Simulation summary

r²SCAN on HSE06 geometries predicts that Pd at the Ga position (Pd(Ga)) in GaAs (charge 0, spin 3/2, about Td symmetry, nucleus: As with 3 Ga at 2.45 Å and 1 Pd at 2.46 Å, 2.46 Å from the atom with the most spin, mean of 4 alike) (remark: the ground state is unsure; the isotropic part lacks core polarization; in a test radical the isotropic part was over 25% off the all-electron value) has a Fermi contact hyperfine constant of ⁷⁵As of 73.3 MHz and an axial hyperfine interaction parameter b for ⁷⁵As (where A∥ = a + 2b) of 25.4 MHz.
HISS + transition-state theory with r²SCAN prefactors predicts that F on O's site in amorphous In-Zn oxide (In:Zn = 1:2) (mean over sites) (remark: a learned potential made the glass; not checked against measurements; a lower hop is often missed; one hop doesn't show how mobile it is) has a log10(rate/s⁻¹) of the lowest-barrier F hop to a new site, q = +1, T = 100 °C of -3.8, a log10(rate/s⁻¹) of the lowest-barrier F hop to a new site, q = +1, T = 250 °C of 1.1 and a log10(rate/s⁻¹) of the lowest-barrier F hop to a new site, q = +1, T = 400 °C of 3.8.
DFT-r2SCAN predicts that Na diffusion via vacancies in trigonal Ta₂C [P3̄m1] (occupying the Ta lattice site, associated with a missing Ta atom) has a magnetic moment of the sodium atom in the minimum-energy configuration of 0 μ_B, a relaxation volume Ω_rel of the lowest-energy state of 1.0 Å^3, a nearest sodium-carbon separation in the lowest-energy state of 2.39 Å and a nearest sodium-tantalum separation in the lowest-energy state of 2.96 Å.
BEEF-vdW on rev-vdW-DF2 geometries gives an ordered monolayer of the thiol C12H26S (R-SH → RS* + ½ H2, R = dodecyl) on uncoated RuAl(110) substrate (coverage 3.99 molecules nm⁻², 1 per surface cell) (remark: not checked against measurements; r2SCAN+rVV10's magnetism here may be an artefact) an energy change per molecule on reaction of the gas with the uncoated surface (negative if energy is released) of -2.59 eV and a work function of the bare surface of 4.91 eV.
r²SCAN on HSE06 geometries gives the Sr-Cu pair (Sr(Hf)–Cuᵢ) in monoclinic HfO₂ (charge 0, spin 1/2, about C1 symmetry, nucleus: O with 1 Cu at 1.93 Å and 3 Hf at 2.12 to 2.21 Å, 1.93 Å from the atom with the most spin) a spin density integrated over the atom's Voronoi cell of 0.104 electrons.
DFT-r2SCAN gives an O atom (bonded to 2 Ga and 2 Zn; 3.90 Å from the defect) at an O vacancy holding one H (charge +1; as H on metal; the missing O was bonded to 1 Ga and 2 Zn; nearest metals Ga at 1.8 Å, Zn at 1.9 Å, Zn at 2.6 Å, Zn at 3.4 Å and Ga at 3.4 Å) in amorphous Ga-Zn oxide (Ga:Zn = 1:2) (remark: such values missed their lab check; a learned potential made the glass) an electric quadrupole coupling constant C_Q of the O-17 nucleus of -4.00 MHz and an electric field gradient asymmetry parameter of 0.75.
DFT-PBEsol predicts that a Sn monomer at a close-packed step on Ir(100) has an adatom energy at the step bottom relative to the terrace of -0.183 eV.
optB88-vdW//rev-vdW-DF2 predicts that the reaction Pt(CH3)2(cod)(g) + 10 HCOOH(g) → Pt(s) + 20 CO(g) + 19 H2(g) (cod: 1,5-cyclooctadiene) (remark: this method missed its lab check, putting depositions too far uphill) has a reaction energy without zero-point or thermal corrections of 23.71 eV, a Δ_rG at 200 °C, p_i = 1 bar for every gas of 0.47 eV, a Δ_rG at 300 °C, p_i = 1 bar for every gas of -3.37 eV and a Δ_rG at 400 °C, p_i = 1 bar for every gas of -7.25 eV.
DFT-r2SCAN predicts that an O atom (neighbours In at 2.11 Å (which has 5 O), In at 2.14 Å (6 O), In at 2.18 Å (5 O); 3.76 Å from the defect) at an O vacancy with one H 2.5 Å away (charge -1; as H on metal; the missing O was bonded to 3 In; the metals nearest to the vacant site are In at 1.7 Å, In at 2.0 Å, In at 2.5 Å, In at 3.3 Å and In at 4.0 Å) in amorphous-phase In₂O₃ (remark: not checked against measurements; a learned potential made the glass; it may ionize in a larger cell; metals trap two of the electrons, and in HSE06 such forms are almost never as stable as charge +1; without the cell's charged background, about 0.2 eV higher per unit of positive charge; with the core hole its sign may differ) has an O 1s XPS binding energy shift (initial-state approximation) referenced to the mean of all O sites in the defect-free film of -0.37 eV and an initial-state oxygen 1s core-electron binding energy minus that of the same atom without the defect of -0.42 eV.
DFT-r2SCAN gives a freestanding 0.59 nm thick membrane with (101) surface orientation, made of tetragonal MoSi₂ [I4/mmm] (6 atomic planes, both surfaces ending in Si 0.99 Å above the adjacent Mo plane as cut, ordered N overlayer adsorbed on the upper surface at a coverage of 7.4 atoms nm⁻²) (remark: partly reconstructed from the ideal cut; magnetic here, unlike the bulk, perhaps spuriously; functionals differ widely on its moments) a maximum atomic magnetic moment of 0.24 μ_B, a minimum atomic magnetic moment m_min (negative when opposite to the largest moment) of -0.01 μ_B and a net magnetic moment per 7-atom cell (sum of atomic moments) of 0.25 μ_B.
r²SCAN+rVV10 gives the W(110)/wz-Al₀.₆₇Sc₀.₃₃N(0001)/W(110) heterostructure under short-circuit conditions (8 cation planes thick, ordered alloy with zigzag chains of the rarer cation, bcc W strained to fit the film, abrupt single-domain model, with 1 N added for each outermost cation at its top interface, polarized away from the top interface, at the interface that the polarization points away from) (remark: not checked against measurements; an electrode reconstructed) a d(outermost film cations–first electrode plane) of 3.51 Å, a first-layer buckling of the electrode of 1.64 Å, a Bader charge per unit area of the electrode half nearer the interface of 15.29 e/nm², an average Bader charge of the film's outermost N atoms of -1.60 e and a furthest extent of the film's nitrogen beyond its last cation layer towards the electrode of 4.77 Å.
PBEsol (partly with r²SCAN force constants) + T-matrix and Boltzmann transport predicts that a substitutional I atom (I(Si)) in Si (charge state +2, 1 unpaired electron, free-carrier scattering neglected, defect concentration 1 × 10²⁰ cm⁻³) (remark: the same calculation in r2SCAN missed its lab check on dopants that give free carriers; leaves out scattering by the defect's spin or reorientation; from a small supercell, whose images affect the defect strongly) has a κ_lat at room temperature with the defects modeled as pure mass disorder of 62.7 W m⁻¹ K⁻¹ and a LTC at room temperature with the defect modelled solely by changes in interatomic force constants of 61.9 W m⁻¹ K⁻¹.
LAK on r²SCAN geometries gives an In atom (bonded to 6 O; 3.24 Å from the defect) at interstitial H (charge -1; as H on metal; nearest metals Zn at 1.7 Å, In at 1.9 Å, In at 2.8 Å, Zn at 2.8 Å and Zn at 2.9 Å) in a-InZnO (In:Zn = 1:5) (remark: such values missed their lab check, which had only other elements; a learned potential made the glass; usually not the lowest form at this charge) a ¹¹⁵In NMR quadrupolar coupling parameter C_Q of 210 MHz.
DFT-r2SCAN gives Ge on Y's site next to interstitial H in cubic Y2O3 [Ia-3] (charge 0, C1 symmetry, local vibrational mode: the 2nd highest of 3, a bend or wag of H across its bond to O) a kinetic energy distribution (KED) fraction for the H atom in the defect of 0.96, a squared amplitude of the normalised mass-weighted eigenvector on one O atom at a distance of 1.00 Å from the defect H of 0.03 and an angular deviation from ⟨110⟩ of the motion of the hydrogen atom in the defect of 16 deg.
r²SCAN-D4/SMD//B3LYP-D4 gives the breaking of the Si-O bond in a cluster model of SiO₂, Si(OSiH₃)(OH)₂-OSiH₃, on reaction with H₃PO₄ in the aqueous phase (1 M etchant, 6 more waters treated explicitly, associative channel) (remark: this method missed its lab check) a relative free energy of the product complex (PC) at 25 °C, with the sum of the isolated reactants set to zero of 28.9 kJ mol⁻¹.
harmonic transition-state theory on r²SCAN+rVV10//rev-vdW-DF2 gives the reaction CoCl2* + Si* → CoCl* + SiCl* on Co/Si-terminated CoSi(100) precovered with 13.7 Si per nm² (1.17 nm² surface supercell) (remark: the same calculation in rev-vdW-DF2 missed its lab check on clean surfaces' barriers; the surface itself rearranges; the layer rearranges into a higher form than its reference, and a lower one may exist; the barrier may be too high, as the path starts above the reactants' lowest state; a lower path, on which other bonds change too, may exist; the path may rise further; the barrier may be too low, as DFT didn't follow the whole path; only an estimate, as no saddle converged; the slab's lower magnetic state isn't used) a log10 of the reverse reaction rate per site in s⁻¹ at unit coverages and 300 °C of -8.1.
RPBE//rev-vdW-DF2 predicts that the reaction CH3CH2CH3* → CH3CH2CH2* + H* on Rh(100) (remark: the reactant is unbound in this method, so this means little) has an E_a from the adsorbed reactant of 0.71 eV.
r²SCAN on r²SCAN+rVV10 geometries gives a surface Mo atom (bonded to H and 10 Mo, and to Si of the adsorbate; level with the adsorbate-free surface's top heavy atom; one of 3 alike) beside reacted SiH3(NMe2) (split into C2H6NSi (on Mo) and 3 × H (on Mo)) on Mo(110) (clean surface) (θ = 0.89 nm⁻²) (remark: other products may be lower) a ground-state Bader charge of Mo of 0.11 e, a Bader charge on Mo in the core-hole state, including the charge of the hole of -0.38 e and a CLS_max − CLS_min for Mo 3d5/2 over like atoms (initial state) of 0.15 eV.
RPBE//r²SCAN+rVV10 predicts that the ligand transfer F* + AlCl3 → Cl* + AlFCl2, which hands Cl to a top Ga atom (originally bonded to 5 F) on fivefold site on the (011̄2) surface of GaF₃ (surface unit cell of 2.01 nm²) (remark: not checked against measurements) has a lowest bound-state energy found, referenced to the separated reactants of -1.70 eV.
PBE0-D3(BJ) on r²SCAN+rVV10 geometries gives the reaction S-S + CH3OH → S-OCH3 + H-S of one molecule with one S-S bond in vitreous GeS₂ (one bond, 2.06 Å, low-TS site, attacked S: 1 S, 1 Ge, leaving S: 1 S, 1 Ge, at 93° to the bond) (remark: a learned potential made the glass; the highest of 2 saddles; a higher saddle may lie on the way) a calculated electronic gap of the cell at k = 0 in the transition state (TS) of 3.14 eV.
transition-state theory on r²SCAN+rVV10 predicts that the reaction Si-O + CH3OH → Si-OCH3 + H-O of one molecule with one Si-O bond in methylated silica glass (SiCOH) with three Si atoms per methyl group (simulation cell Si₃₀C₁₀O₅₅H₃₀) (single 1.63 Å bond picked for low TS energy, attacked Si 4-fold coordinated by O, leaving O 2-fold coordinated by Si, bond angle at that O 126°) (remark: not checked against measurements; the glass is a bond-switching model; no tunnelling or back reaction) has a log10 of the pre-exponential factor in s⁻¹ at 900 °C, including the zero-point contribution of 11.5.
rev-vdW-DF2 gives PtF₆/PtSi(011) (b < a < c setting, Si-terminated) with 5.7 Cl/nm² preadsorbed (1.58 nm² surface supercell) (remark: this method missed its lab check on clean surfaces; the surface itself rearranges; the layer rearranges into a higher form than its reference, and a lower one may exist; an adsorbed state may be short-lived) a ΔE_ads (negative for stable adsorption) of -4.23 eV.
HISS predicts that O interstitial near the amorphous HfO₂/amorphous InGaZn₄O₇ interface (4.0 Å inside a-InGaZn₄O₇ from interface 2, coordinated by 1 O (q = +2) or 4 Zn (q = -2)) (remark: one site in one model; a metastable level in HSE06; the glass itself may hold the carrier; the same calculation in HSE06 missed its lab check) has a 0/-1 trap level above the valence band edge of amorphous InGaZn₄O₇ of 2.70 eV.
LAK on r²SCAN geometries gives c-SrTiO₃:Y (Pm-3m) with Y_Sr on 6.25% of Sr sites, 1.0×10²¹ cm⁻³ (periodic dopants in the neutral charge state, lattice vectors of the r2SCAN-relaxed undoped host, spin-orbit effects omitted) (remark: not checked against measurements) a calculated E_g (undoped host) of 2.494 eV.
r²SCAN+rVV10 gives a free-standing (110) film of 6 cation layers cut from rutile (P42/mnm) GeO2 (2×1 cell, bare, doped with 1 Hf for Ge per 36 Å² cell, dopants in the second cation layer) (remark: not checked against measurements) a solution energy (taking up monoclinic HfO2 and giving off rutile GeO2) of 1.349 eV per Hf and a change in vacuum-level offset upon doping (face nearer the dopants minus far face) of -0.07 eV.
DFT-r2SCAN gives an O atom (bonded to 3 In and 1 Ga; 3.00 Å from the defect) at interstitial H (charge -1; as a hydroxyl; nearest metals In at 2.4 Å, Ga at 2.6 Å, In at 2.8 Å, Ga at 3.1 Å and Ga at 3.3 Å) in amorphous In-Ga oxide (In:Ga = 1:1) (remark: such values missed their lab check; a learned potential made the glass; metals trap two of the electrons, and in HSE06 such forms are almost never as stable as charge +1) an electric quadrupole coupling constant C_Q of the O-17 nucleus of -2.28 MHz and an electric field gradient asymmetry parameter of 0.48.
ωB97M-V/SMD//B3LYP-D4 gives the H₃PO₄-aided breaking of the Si-Si bond by H2O under aqueous conditions in silicon modeled as the cluster SiHF₂-SiH₃ (1 M etchant, 3 more waters treated explicitly, associative channel) (remark: this method missed its lab check) an electronic energy ΔE of the prereaction complex referenced to the free reactants of -39.5 kJ mol⁻¹, an electronic energy of the first transition structure (Si–O formation accompanied by H transfer) measured from the reactants at infinite separation of -5.1 kJ mol⁻¹, an E_elec rel. to isolated reactants (INT, adduct) of -24.2 kJ mol⁻¹, a ΔE_TS2 vs. isolated reactants, Si-Si scission + H transfer of 41.5 kJ mol⁻¹ and a product complex (PC) electronic energy relative to infinitely separated reactants of -142.8 kJ mol⁻¹.
DFT-r2SCAN gives cubic RuSi [Pm3̄m] (one-dimensional strain normal to (110), laterally clamped) (remark: past the first instability in r2SCAN) a volumetric strain at a tensile strain of 27% of 27.0 %.
LAK on r²SCAN geometries predicts that an O atom (bonded to 3 In and 1 Zn; 3.95 Å from the defect) at an O vacancy holding two H (charge +2; as one H on metal and a hydroxyl; the missing O was bonded to 4 In; nearest metals In at 2.1 Å, In at 2.3 Å, In at 2.3 Å, In at 2.7 Å and Zn at 3.7 Å) in a-InZnO (In:Zn = 2:1) (remark: such values missed their lab check; a learned potential made the glass) has an electric quadrupole coupling constant C_Q of the O-17 nucleus of 2.97 MHz.
LAK on r²SCAN geometries predicts that an O atom (bonded to 3 In and 1 Zn at 2.01 to 2.28 Å) in a-InZnO (In:Zn = 1:1) (sample 7, generated by quenching, no defect introduced) (remark: such values missed their lab check; a learned potential made the glass; the sign means little, as η is near 1) has an electric quadrupole coupling constant C_Q of the O-17 nucleus of 2.21 MHz.
HSE06 on r²SCAN geometries gives a Zn atom (bonded to 4 O; 3.61 Å from the defect) at an O vacancy with one H 2.1 Å away (charge -1; as H on metal; the missing O was bonded to 1 Ga and 2 Zn; the metals nearest to the vacant site are Ga at 1.5 Å, Zn at 1.6 Å, Zn at 1.9 Å, Ga at 3.3 Å and Zn at 3.4 Å) in amorphous In-Ga-Zn oxide (In:Ga:Zn = 1:1:4) (remark: such values missed their lab check; a learned potential made the glass; it may ionize in a larger cell; metals trap two of the electrons, and in HSE06 such forms are almost never as stable as charge +1) a ⁶⁷Zn NQCC (C_Q) of 24.9 MHz.
RPBE + harmonic transition-state theory on rescaled r²SCAN geometries and vibrations predicts that B migration by the interstitial mechanism in NbSi2 [P6222] (in the slowest direction, along [001]) (remark: not checked against measurements) has a common logarithm of the diffusion constant in m² s⁻¹ at 100 °C of -36.1, a common logarithm of the diffusion constant in m² s⁻¹ at 400 °C of -22.6, a common logarithm of the diffusion constant in m² s⁻¹ at 800 °C of -16.3, an activation energy for diffusion from the Arrhenius slope at 400 °C of 2.24 eV and a log10 of the diffusion pre-exponential factor D_0 (m²/s) at 400 °C of -5.8.